Calculated properties

Crystal & Symmetry & Functional & Plasma frequency [eV] & r.m.s. Fermi speed [×10⁵ m/s] & Product of resistivity and mean free path [×10⁻¹⁶ Ω m²] & min. plasma freq. [eV] & Largest principal plasma frequency [eV] & Best-axis ρλ [×10⁻¹⁶ Ω m²] \\
\hline
La$_8$MgZn$_2$ & C2/m, no. 12 & r²SCAN & 2.36 & 2.71 & 25.5 & 2.07 & 2.56 & 21.9 \\
Ba$_3$Al$_4$ & Immm, no. 71 & r²SCAN & 1.87 & 2.55 & 38.6 & 1.02 & 2.57 & 21.4 \\
Sr$_8$InBi$_5$ & I$\bar{4}$, no. 82 & r2SCAN+rVV10 & 1.14 & 2.26 & 99.0 & 1.04 & 1.19 & 91.6 \\
SrNiAlSi$_2$ & I$\bar{4}$m2, no. 119 & r²SCAN & 4.12 & 6.33 & 19.3 & 3.17 & 4.52 & 16.6 \\